Computed values

1. Ti2Pt2Ni2InAl (P-4m2), at 6 GPa: DFT (r2SCAN) change in volume -3.054 %
2. Co₂NiAl₃ (C2/m, No. 12), under biaxial strain of -1.5% in the (001) plane: PET-OMat-S (machine-learned potential) energy relative to the unstrained cell 3.866 meV/atom, mean in-plane stress, positive in tension -3.440 GPa